Relaxed structures from a DFT study of these cases:
- C on O's site with added H near the interface of amorphous HfO2 on amorphous In3GaZn2O8
- C on O's site near the interface of amorphous HfO2 on amorphous In3GaZn2O8

They can include metastable forms and reference structures, such as a clean host or a free molecule. Learned potentials proposed many of the starting structures, and made any amorphous part.

A periodic cell (CGa10Hf40In30O159Zn20, charge +3, net moment 1 μB), relaxed in r2SCAN:
260
Lattice="11 0 0 0 11 0 0 0 26.6804" pbc="T T T"
In 1.732 9.198 0.268
O 4.325 5.663 0.357
O 5.084 10.919 0.516
Ga 0.827 4.024 0.739
O 3.466 8.187 0.773
In 9.623 1.762 0.929
O 10.518 5.343 0.908
Zn 5.07 1.805 1.034
O 0.423 7.718 1.141
O 6.952 5.226 1.444
Zn 6.905 7.321 1.406
O 7.431 9.569 1.484
O 8.858 7.282 1.556
In 9.63 9.334 1.803
O 0.567 2.55 1.888
O 0.728 10.136 1.925
In 1.871 0.89 2.024
O 1.927 4.966 2.022
In 4.875 9.44 1.988
In 3.654 6.429 2.142
Zn 7.218 0.323 2.258
In 8.865 5.23 2.288
O 3.569 2.096 2.366
Ga 0.725 6.387 2.418
O 9.243 0.359 2.486
O 6.36 2.187 2.503
Zn 5.888 4.058 2.519
O 9.128 3.164 2.693
O 5.402 7.536 2.77
O 3.171 10.359 2.973
Zn 2.987 3.69 3.267
O 2.11 7.211 3.397
O 4.541 4.946 3.561
O 5.847 10.609 3.592
O 10.514 5.804 3.685
In 1.595 9.171 3.725
Zn 4.353 0.842 3.751
Zn 7.796 2.296 3.824
In 10.941 3.36 3.903
O 10.309 9.03 3.89
O 0.767 1.243 4.188
O 7.888 5.658 4.153
In 10.05 0.08 4.514
In 5.822 6.605 4.655
In 9.306 7.332 4.726
O 1.814 3.724 4.839
O 8.092 0.631 4.93
O 7.346 8.05 5.06
O 3.686 1.503 5.406
In 6.749 9.93 5.41
O 7.03 3.056 5.453
O 9.716 3.542 5.621
Ga 8.066 4.625 5.698
O 3.941 6.982 5.743
O 1.961 9.311 5.789
In 2.633 5.335 5.926
In 1.655 1.541 6.111
Zn 5.369 3.517 6.344
O 6.317 5.393 6.282
O 10.779 0.266 6.543
O 10.017 8.141 6.528
O 4.859 9.789 6.482
Ga 3.462 8.544 6.562
Ga 4.368 0.543 6.817
In 7.737 1.532 6.812
Zn 0.395 9.414 6.919
O 3.781 4.101 7.148
O 0.976 5.675 7.105
O 8.883 5.551 7.164
O 7.614 10.471 7.312
O 5.694 1.672 7.418
In 10.564 4.141 7.517
O 2.843 0.565 7.818
O 0.803 2.433 7.924
Ga 9.405 7.167 7.901
Zn 6.797 6.006 8.013
O 8.986 2.337 8.2
O 2.938 8.264 8.378
In 10.379 0.81 8.608
Zn 1.534 6.714 8.619
O 6.583 4.087 8.762
O 7.812 7.586 8.792
O 0.537 9.932 8.889
In 4.509 4.558 9.066
O 10.72 7.28 9.249
In 7.366 9.702 9.188
Zn 5.517 1.762 9.34
Zn 2.098 2.389 9.32
In 2.589 10.184 9.357
O 5.449 6.485 9.522
O 10.055 4.638 9.558
O 2.805 5.595 9.649
O 3.961 2.705 9.86
In 8.27 3.524 9.867
O 9.232 10.414 9.962
O 5.96 0.075 10.057
Ga 10.508 8.958 10.216
In 3.792 7.424 10.367
O 2.215 0.796 10.615
Ga 9.932 6.047 10.766
O 9.473 2.089 10.922
In 6.976 6.925 10.919
O 3.751 9.412 10.995
O 6.597 2.673 11.085
O 1.512 3.26 11.114
O 1.821 7.357 11.156
O 9.315 7.756 11.249
O 6.782 8.932 11.178
O 8.155 5.273 11.333
Ga 5.371 10.074 11.499
In 2.007 5.257 11.643
O 0.267 9.629 11.816
In 3.31 2.279 11.891
In 9.189 0.293 12.044
Zn 1.238 0.24 12.142
C 6.475 1.987 12.112
In 10.718 3.178 12.188
O 3.781 4.283 12.203
O 10.896 5.334 12.205
O 5.172 6.852 12.365
O 5.322 1.521 12.499
O 7.458 1.596 12.879
In 1.272 8.169 12.958
O 10.822 1.234 13.099
In 9.013 8.7 13.136
Ga 4.88 5.227 13.234
Zn 7.954 5.102 13.284
O 5.343 10.062 13.446
O 2.589 0.932 13.475
O 6.327 4.207 13.733
O 2.087 6.28 13.688
O 7.642 7.211 13.837
Zn 5.834 8.02 13.848
O 0.954 3.635 13.983
O 10.562 7.495 14.001
Hf 6.257 0.638 14.447
O 9.364 4.399 14.352
Zn 3.412 10.347 14.365
Hf 0.173 5.556 14.467
O 2.382 8.718 14.632
Hf 1.072 1.812 14.819
O 4.354 5.367 15.045
O 4.997 2.01 15.154
O 7.992 0.18 15.344
Hf 3.103 6.917 15.446
O 0.602 10.724 15.363
Zn 9.827 0.205 15.544
O 4.905 8.081 15.538
Zn 8.342 6.755 15.606
O 10.331 2.141 15.788
Hf 5.754 3.935 15.764
O 1.542 5.723 16.08
O 7.41 2.657 16.221
O 9.997 5.888 16.248
O 2.37 2.341 16.256
O 6.997 5.395 16.343
O 3.103 10.723 16.283
O 5.748 10.851 16.258
Hf 9.215 3.769 16.388
Hf 1.462 9.624 16.821
Hf 4.237 1.253 16.948
O 7.622 7.981 16.952
Hf 5.754 8.915 17.18
O 2.529 7.847 17.306
Hf 7.668 0.879 17.363
O 4.645 3.432 17.368
O 10.782 8.25 17.399
O 0.022 4.009 17.594
O 9.469 10.664 17.557
Hf 0.555 6.358 17.76
Hf 1.91 3.305 17.946
O 8.548 4.545 18.156
O 9.079 1.989 18.319
Hf 7.053 5.97 18.339
Hf 9.002 8.78 18.326
O 5.886 1.281 18.368
O 5.281 7.356 18.357
O 4.457 9.866 18.529
O 7.194 10.02 18.498
O 1.265 10.638 18.504
O 3.29 1.906 18.725
O 2.097 5.128 18.778
O 0.801 2.086 19.129
Hf 10.411 0.529 19.28
O 5.94 4.839 19.376
O 8.319 7.159 19.438
Hf 3.595 8.104 19.436
Hf 5.198 3.022 19.498
Hf 9.949 3.619 19.461
O 10.599 5.802 19.518
O 1.445 7.663 19.733
O 9.961 9.487 19.962
Hf 2.451 0.65 20.145
Hf 5.84 10.663 20.063
O 6.77 2.442 20.541
O 4.465 0.991 20.749
O 9.755 1.895 20.732
O 8.608 4.486 20.695
Hf 1.468 5.723 20.7
O 3.588 6.524 20.672
O 2.67 9.668 20.745
O 5.029 8.977 20.909
O 0.581 0.142 21.021
O 0.4 3.949 21.056
O 4.222 3.661 21.162
Hf 9.238 6.304 21.171
Hf 0.661 9.026 21.212
O 7.29 10.604 21.378
O 2.243 1.893 21.747
O 0.056 6.939 21.873
Hf 7.466 3.453 22.046
Hf 0.25 2.1 22.131
O 7.98 7.574 22.086
Hf 4.366 5.458 22.257
O 6.374 5.158 22.418
O 2.221 5.589 22.565
Hf 3.861 9.082 22.628
Hf 4.118 2.108 22.681
Hf 8.166 9.489 22.682
O 1.918 8.518 22.824
O 10.183 9.35 22.786
O 8.829 5.305 23.068
O 4.164 10.976 23.128
O 6.162 2.312 23.266
O 8.897 2.56 23.289
O 4.76 7.324 23.293
O 4.005 4.007 23.64
O 0.573 0.625 23.733
O 0.431 3.21 23.831
Hf 7.238 6.539 23.833
Hf 1.337 6.822 23.873
O 7.252 8.594 24.278
O 8.596 10.873 24.259
O 3.197 1.781 24.569
Hf 9.711 4.156 24.563
Hf 7.496 1.651 24.699
Hf 10.485 10.192 24.701
O 6.115 0.128 24.919
O 10.913 5.856 24.906
O 3.703 9.137 24.884
O 5.737 5.747 25.021
O 2.781 6.248 25.084
Hf 4.111 0.06 25.276
Hf 1.165 1.833 25.284
O 0.571 8.447 25.252
O 8.028 3.459 25.497
O 8.405 6.205 25.493
Hf 3.849 4.247 25.614
Hf 4.464 7.321 25.631
Hf 7.262 9.835 26.09
O 10.836 0.496 26.211
O 10.584 3.064 26.191
O 9.278 9.098 26.218
O 5.299 3.059 26.299
O 2.158 3.45 26.289
Zn 6.731 4.61 26.322
Hf 10.028 7.072 26.359
O 2.381 0.256 26.52
O 6.028 8.229 26.569
O 7.903 0.9 26.656

A periodic cell (CGa10Hf40In30O159Zn20, charge +1, net moment 1 μB), relaxed in r2SCAN:
260
Lattice="11 0 0 0 11 0 0 0 26.6804" pbc="T T T"
O 4.39 5.739 0.333
In 1.75 9.243 0.257
O 5.083 0.002 0.506
Ga 0.86 4.073 0.727
O 3.503 8.263 0.733
In 9.652 1.823 0.922
O 10.526 5.378 0.886
Zn 5.073 1.864 1.083
O 0.445 7.764 1.119
O 7.024 5.301 1.415
Zn 6.932 7.391 1.412
O 7.43 9.656 1.475
O 8.883 7.343 1.58
In 9.65 9.387 1.772
O 0.618 2.601 1.897
O 1.974 5.061 1.945
O 0.74 10.194 1.9
In 1.91 0.942 1.987
In 4.88 9.523 1.968
In 3.677 6.519 2.1
Zn 7.243 0.408 2.293
In 8.909 5.256 2.309
O 9.27 0.399 2.438
O 6.457 2.286 2.445
Zn 5.92 4.133 2.442
Ga 0.765 6.446 2.406
O 3.6 2.145 2.456
O 9.189 3.199 2.732
O 5.41 7.622 2.745
O 3.152 10.409 2.976
Zn 3.039 3.81 3.263
O 2.136 7.315 3.348
O 4.608 5.043 3.479
O 10.534 5.893 3.647
O 5.791 10.717 3.561
In 1.569 9.238 3.732
Zn 4.247 0.861 3.888
Zn 7.767 2.476 3.876
O 10.311 9.093 3.887
In 0.018 3.378 3.961
O 7.921 5.643 4.211
O 0.741 1.27 4.262
In 9.98 0.136 4.469
In 5.785 6.63 4.633
In 9.265 7.384 4.607
O 1.857 3.994 4.749
O 8.031 0.72 4.834
O 7.32 8.116 4.871
In 6.661 9.953 5.323
O 3.578 1.28 5.606
O 7.036 3.151 5.574
O 9.804 3.678 5.642
O 3.871 7.029 5.736
Ga 8.096 4.681 5.816
O 1.883 9.447 5.834
In 2.587 5.388 6.094
In 1.593 0.988 6.203
O 6.341 5.563 6.324
O 10.628 0.058 6.534
O 10.01 7.824 6.505
O 4.852 9.723 6.545
Ga 3.379 8.565 6.627
Zn 5.454 3.667 6.73
In 7.67 1.483 6.774
Zn 0.254 9.203 6.963
Ga 4.39 0.45 7.067
O 7.547 10.431 7.169
O 3.732 4.222 7.353
O 1.028 5.623 7.437
O 5.667 1.695 7.466
O 8.82 5.227 7.522
In 10.72 3.997 7.563
O 0.856 2.213 7.901
Ga 9.206 7.014 7.899
O 2.815 0.282 8.02
O 8.989 2.327 8.094
Zn 6.267 6.223 8.099
O 2.848 8.188 8.373
O 7.586 7.579 8.542
In 10.262 0.681 8.577
O 6.2 4.152 8.639
O 0.317 9.804 8.924
Zn 1.419 6.784 8.98
In 6.991 9.548 8.978
Zn 2.326 1.923 9.122
In 8.122 3.883 9.303
O 10.409 7.166 9.335
In 4.212 4.577 9.368
Zn 5.722 1.819 9.456
In 2.373 9.888 9.649
O 5.558 10.915 9.678
O 10.134 4.402 9.762
O 5.293 6.446 9.799
O 8.834 10.272 9.774
O 3.959 2.572 9.927
O 2.633 5.681 10.184
Ga 10.16 8.923 10.227
O 10.253 1.333 10.583
O 7.273 2.376 10.566
O 2.119 0.744 10.738
Ga 9.746 5.999 10.837
In 3.733 7.449 10.793
O 1.617 8.054 10.786
O 6.447 8.893 10.997
O 7.938 5.18 11.089
In 8.4 0.75 11.343
In 6.869 6.941 11.346
O 8.97 7.708 11.286
O 3.691 9.477 11.306
In 10.86 3.121 11.458
Ga 5.339 10.285 11.494
Zn 0.627 0.347 11.864
O 10.726 9.61 11.94
In 3.631 1.872 11.959
In 1.884 4.74 11.969
Zn 6.951 3.534 12.092
O 3.855 3.99 12.2
O 10.905 5.775 12.232
O 5.56 1.034 12.294
O 4.971 6.824 12.531
In 1.184 8.204 12.823
O 7.885 10.548 12.915
O 8.3 2.317 13.111
C 9.247 3.224 13.057
In 9.025 8.782 13.127
O 10.847 1.306 13.285
Ga 4.661 5.169 13.314
O 2.215 6.391 13.451
O 2.641 1.02 13.569
O 6.251 4.288 13.642
O 5.19 9.938 13.633
O 7.486 7.486 13.729
Zn 5.68 8.103 13.925
O 1.131 3.91 14.043
O 9.341 4.036 14.03
O 10.555 7.705 14.085
Hf 6.415 0.44 14.247
Hf 0.053 5.658 14.333
Zn 3.355 10.367 14.318
O 2.27 8.745 14.618
Hf 1.197 2.023 14.701
Zn 9.869 0.586 14.855
O 5.178 1.927 15.047
O 4.208 5.267 15.101
O 8.137 0.222 15.395
Zn 8.036 6.682 15.385
Hf 3.059 6.97 15.391
O 0.572 10.891 15.467
Hf 5.792 3.861 15.686
O 4.852 7.979 15.66
O 10.477 2.317 15.775
O 9.668 5.688 15.801
O 1.348 6.005 15.956
O 2.502 2.364 16.239
O 5.886 10.795 16.195
O 7.48 2.712 16.26
O 3.166 10.684 16.299
Hf 9.25 3.753 16.435
O 6.86 5.413 16.356
Hf 1.432 9.712 16.721
Hf 4.352 1.218 16.845
O 7.648 7.94 16.926
Hf 5.801 8.925 17.176
Hf 7.783 0.849 17.3
O 4.757 3.37 17.319
O 2.556 7.808 17.341
O 10.806 8.204 17.392
O 0.124 4.167 17.595
O 9.494 10.657 17.666
Hf 1.973 3.296 17.907
Hf 0.81 6.49 17.863
O 9.206 2.068 18.233
O 8.625 4.624 18.165
O 5.958 1.248 18.327
Hf 7.067 5.983 18.316
Hf 9.04 8.759 18.297
O 5.348 7.378 18.424
O 4.51 9.877 18.529
O 7.231 9.985 18.494
O 1.304 10.647 18.499
O 3.363 1.897 18.681
O 2.245 5.119 18.785
O 0.859 2.116 19.091
Hf 10.476 0.536 19.236
Hf 5.248 2.988 19.441
Hf 10.042 3.663 19.427
O 5.99 4.807 19.358
O 8.348 7.155 19.441
Hf 3.674 8.123 19.42
O 10.698 5.851 19.544
O 1.523 7.643 19.711
O 10.033 9.423 19.97
Hf 5.919 10.692 20.024
Hf 2.514 0.651 20.09
O 6.834 2.419 20.497
O 4.524 1.012 20.72
O 9.822 1.92 20.695
O 8.713 4.497 20.709
Hf 1.551 5.71 20.722
O 3.647 6.558 20.706
O 2.724 9.675 20.728
O 5.101 9.017 20.91
O 0.636 0.155 21.001
O 0.495 3.951 21.039
O 4.301 3.675 21.149
Hf 9.305 6.338 21.136
Hf 0.711 9.045 21.189
O 7.366 10.642 21.354
O 2.301 1.9 21.705
O 0.133 6.951 21.887
Hf 7.506 3.458 21.984
Hf 0.31 2.103 22.09
O 8.039 7.604 22.067
Hf 4.439 5.467 22.25
O 6.446 5.184 22.386
Hf 4.163 2.127 22.647
O 2.284 5.595 22.588
Hf 3.921 9.113 22.602
Hf 8.232 9.515 22.647
O 1.979 8.542 22.817
O 10.249 9.377 22.777
O 4.22 0.009 23.105
O 8.898 5.367 23.067
O 6.209 2.334 23.236
O 8.933 2.595 23.251
O 4.827 7.357 23.286
O 4.068 4.024 23.64
O 0.624 0.65 23.714
O 0.464 3.228 23.803
Hf 7.293 6.58 23.804
Hf 1.379 6.859 23.855
O 8.646 10.909 24.225
O 7.309 8.639 24.252
O 3.225 1.804 24.54
Hf 9.756 4.19 24.526
Hf 7.551 1.685 24.662
Hf 10.528 10.23 24.684
O 6.157 0.17 24.909
O 10.958 5.887 24.904
O 3.755 9.184 24.859
O 5.786 5.778 24.99
O 2.829 6.297 25.077
O 0.605 8.483 25.237
Hf 4.15 0.104 25.258
Hf 1.203 1.873 25.262
O 8.066 3.499 25.459
O 8.433 6.259 25.485
Hf 3.887 4.311 25.608
Hf 4.523 7.372 25.594
Hf 7.309 9.886 26.073
O 10.872 0.543 26.188
O 10.627 3.108 26.18
O 9.313 9.14 26.21
O 5.311 3.133 26.348
O 2.198 3.488 26.274
Zn 6.786 4.662 26.299
Hf 10.059 7.098 26.351
O 2.412 0.304 26.509
O 6.077 8.28 26.541
O 7.962 0.948 26.608

A periodic cell (CGa10Hf40In30O159Zn20), relaxed in r2SCAN:
260
Lattice="11 0 0 0 11 0 0 0 26.6804" pbc="T T T"
In 1.721 9.247 0.25
O 4.339 5.747 0.323
O 5.059 0.014 0.506
Ga 0.84 4.074 0.747
O 3.471 8.265 0.722
In 9.639 1.823 0.945
O 10.51 5.389 0.904
Zn 5.055 1.879 1.075
O 0.402 7.782 1.123
O 7.005 5.301 1.417
Zn 6.9 7.386 1.413
O 7.412 9.652 1.47
O 8.85 7.338 1.573
In 9.608 9.386 1.781
O 0.591 2.6 1.917
O 0.697 10.218 1.886
In 1.895 0.951 1.958
O 1.944 5.058 1.969
In 4.862 9.512 1.95
In 3.653 6.514 2.108
Zn 7.214 0.424 2.243
In 8.884 5.26 2.328
O 3.575 2.158 2.425
Zn 5.909 4.127 2.439
Ga 0.726 6.448 2.406
O 9.233 0.404 2.468
O 6.446 2.291 2.454
O 9.165 3.202 2.763
O 5.386 7.614 2.755
O 3.124 10.412 2.927
Zn 3.014 3.802 3.281
O 2.102 7.343 3.295
O 4.593 5.024 3.462
O 5.774 10.729 3.523
O 10.501 5.906 3.668
In 1.522 9.256 3.685
Zn 4.214 0.85 3.854
Zn 7.746 2.443 3.914
O 10.254 9.082 3.874
In 10.983 3.359 4.018
O 7.888 5.618 4.227
O 0.691 1.258 4.286
In 9.945 0.114 4.51
In 5.765 6.582 4.663
In 9.236 7.37 4.668
O 1.839 3.97 4.766
O 7.998 0.691 4.889
O 7.282 8.097 4.88
In 6.632 9.951 5.296
O 3.491 1.36 5.517
O 7.01 3.104 5.614
O 3.826 6.94 5.633
O 9.742 3.537 5.689
O 1.836 9.386 5.743
Ga 8.07 4.647 5.838
In 2.61 5.279 6.194
In 1.516 1.075 6.259
O 4.747 9.736 6.31
O 6.32 5.512 6.369
O 9.93 7.932 6.535
Ga 3.347 8.504 6.479
O 10.583 0.048 6.551
In 7.668 1.467 6.847
Zn 5.494 3.603 6.836
Ga 4.271 0.43 6.92
Zn 0.306 9.197 6.981
O 7.435 10.402 7.192
O 5.612 1.579 7.442
O 8.842 5.32 7.396
O 1.004 5.516 7.441
O 3.829 4.235 7.464
In 10.553 3.972 7.7
O 2.74 0.291 7.913
O 0.754 2.201 7.945
Ga 9.208 7.032 7.927
Zn 6.419 6.028 8.201
O 2.855 8.11 8.2
O 8.883 2.239 8.281
In 10.239 0.582 8.644
O 7.589 7.513 8.717
O 6.362 4.036 8.792
Zn 1.526 6.675 8.941
O 0.472 9.759 8.871
In 7.001 9.529 9.009
Zn 2.086 1.953 9.331
O 10.476 7.054 9.283
Zn 5.42 1.349 9.376
In 4.361 4.453 9.523
In 2.587 9.752 9.54
O 5.093 10.418 9.546
O 8.982 9.998 9.641
O 10.035 4.305 9.764
O 5.333 6.439 9.841
O 3.938 2.454 9.853
In 8.001 3.435 9.93
O 2.688 5.537 10.174
Ga 10.444 8.775 10.19
O 7.113 1.325 10.537
O 1.661 7.905 10.629
O 2.301 0.47 10.688
O 10.219 1.127 10.654
Ga 9.823 5.913 10.807
In 3.734 7.201 11.022
O 1.464 2.926 11.22
O 8.013 5.254 11.216
In 7.025 7.062 11.162
O 6.723 9.134 11.184
O 9.18 7.666 11.328
Ga 5.207 10.145 11.504
O 3.642 9.207 11.579
In 8.675 10.977 11.599
C 6.575 1.923 11.717
Zn 0.767 0.381 11.81
In 10.374 2.965 11.764
O 0.04 9.575 11.835
In 3.394 2 11.887
O 5.37 1.066 12.08
In 1.956 4.787 12.05
O 3.972 4.072 12.152
O 10.981 5.545 12.207
O 5.304 6.806 12.536
In 1.378 8.258 12.746
O 7.446 1.557 12.757
Zn 8.157 3.978 12.885
O 10.83 1.332 13.222
Ga 5.002 5.105 13.231
In 9.186 8.797 13.193
O 2.555 6.545 13.251
O 2.634 1.028 13.572
O 5.307 10.033 13.617
O 6.466 4.183 13.8
O 7.677 7.536 13.907
Zn 5.883 8.145 13.941
O 1.14 3.911 13.953
O 10.742 7.608 13.991
Hf 6.301 0.651 14.303
Zn 3.383 10.385 14.306
O 9.206 4.641 14.445
Hf 10.989 5.641 14.379
O 2.299 8.78 14.639
Hf 1.168 2.031 14.697
Zn 9.853 0.561 14.781
O 4.347 5.317 14.996
O 5.066 2.006 15.093
O 8.071 0.301 15.25
Hf 3.157 6.995 15.319
O 0.568 10.941 15.45
Zn 8.25 6.671 15.489
O 4.909 8.063 15.615
O 10.391 2.37 15.67
Hf 5.805 3.948 15.75
O 1.502 5.928 15.844
O 2.445 2.388 16.25
O 7.473 2.734 16.257
O 9.992 5.98 16.288
O 3.18 10.724 16.285
O 5.897 10.892 16.256
Hf 9.247 3.85 16.402
O 6.946 5.452 16.397
Hf 1.442 9.719 16.696
Hf 4.323 1.246 16.903
O 7.643 7.974 16.979
Hf 5.813 8.969 17.18
Hf 7.773 0.882 17.259
O 2.556 7.847 17.294
O 4.702 3.43 17.365
O 10.838 8.308 17.375
O 0.11 4.095 17.581
Hf 0.626 6.42 17.646
O 9.481 10.687 17.594
Hf 1.985 3.323 17.926
O 8.586 4.61 18.198
O 9.193 2.054 18.251
Hf 7.072 6.035 18.347
Hf 9.053 8.809 18.278
O 5.975 1.31 18.354
O 5.323 7.422 18.397
O 4.497 9.93 18.528
O 7.236 10.035 18.505
O 1.312 10.671 18.483
O 3.359 1.916 18.7
O 2.168 5.189 18.712
O 0.871 2.127 19.117
Hf 10.467 0.558 19.211
Hf 3.599 8.16 19.347
Hf 10.011 3.664 19.42
O 5.972 4.87 19.386
Hf 5.253 3.036 19.454
O 10.664 5.871 19.489
O 8.355 7.204 19.457
O 1.479 7.726 19.733
O 10.008 9.502 19.956
Hf 5.914 10.724 20.03
Hf 2.499 0.674 20.093
O 6.823 2.48 20.537
Hf 1.513 5.783 20.627
O 3.621 6.593 20.636
O 4.52 1.046 20.733
O 9.812 1.934 20.697
O 8.703 4.514 20.724
O 2.722 9.707 20.727
O 5.098 9.057 20.911
O 0.63 0.186 20.996
O 0.473 3.991 21.023
O 4.261 3.701 21.134
Hf 9.29 6.356 21.12
Hf 0.697 9.08 21.174
O 7.348 10.682 21.378
O 2.291 1.926 21.716
O 0.091 6.984 21.871
Hf 7.496 3.508 22.022
Hf 0.305 2.147 22.069
O 8.026 7.616 22.079
Hf 4.388 5.503 22.197
O 6.4 5.215 22.39
O 2.254 5.644 22.521
Hf 4.149 2.158 22.643
Hf 3.906 9.14 22.575
Hf 8.202 9.531 22.654
O 1.955 8.569 22.809
O 10.216 9.404 22.778
O 4.194 0.035 23.11
O 8.849 5.357 23.077
O 6.188 2.371 23.267
O 8.91 2.607 23.281
O 4.788 7.371 23.27
O 4.031 4.065 23.616
O 0.602 0.672 23.713
O 0.439 3.253 23.807
Hf 7.259 6.591 23.799
Hf 1.35 6.872 23.814
O 8.615 10.916 24.247
O 7.268 8.65 24.256
O 3.212 1.841 24.549
Hf 9.73 4.206 24.541
Hf 7.528 1.703 24.678
Hf 10.508 10.248 24.676
O 6.135 0.187 24.917
O 10.932 5.91 24.894
O 3.734 9.203 24.856
O 5.76 5.8 24.998
O 2.798 6.306 25.045
O 0.582 8.502 25.231
Hf 4.127 0.122 25.251
Hf 1.176 1.895 25.255
O 8.049 3.51 25.49
O 8.407 6.269 25.486
Hf 3.858 4.318 25.588
Hf 4.482 7.384 25.584
Hf 7.283 9.887 26.068
O 10.845 0.565 26.187
O 10.606 3.122 26.197
O 9.289 9.147 26.21
O 5.29 3.151 26.344
O 2.174 3.503 26.282
Zn 6.758 4.683 26.296
Hf 10.033 7.111 26.347
O 2.384 0.312 26.499
O 7.935 0.957 26.638
O 6.038 8.293 26.552
